LiCN [Pnma] by PBEsol (remark: without LO-TO splitting) => highest-frequency Γ mode without LO–TO splitting 2127 cm^-1
Cs₂PbSb₂ [Ibam, no. 72] by HSE06 (remark: without LO-TO splitting) => highest-frequency Γ mode without LO–TO splitting 151 cm^-1
Y₂MoAl₃ [R-3m, no. 166] by PET-OMat-S (machine-learned potential) (remark: without LO-TO splitting) => highest-frequency Γ mode without LO–TO splitting 351 cm^-1
Y₆NbSe₁₂ [R-3, no. 148] by MACE-MPA-0 (machine-learned potential) (remark: without LO-TO splitting) => highest-frequency Γ mode without LO–TO splitting 196 cm^-1
In₂Se [P-3m1, no. 164], in the In₂Te lattice by HSE06 (remark: without LO-TO splitting) => highest-frequency Γ mode without LO–TO splitting 93 cm^-1
RhAg₄ [I4/m, no. 87], under uniaxial strain of +2.4% in the [001] direction by PBEsol (remark: without LO-TO splitting) => highest-frequency Γ mode without LO–TO splitting 182 cm^-1
Ti2AgAl3 [R-3m] by r²SCAN (remark: without LO-TO splitting) => highest-frequency Γ mode without LO–TO splitting 515 cm^-1
Ba₂Sr₃Pd [Immm, no. 71], ε_biax = -2.4% in the (001) plane by r²SCAN (remark: without LO-TO splitting) => highest-frequency Γ mode without LO–TO splitting 152 cm^-1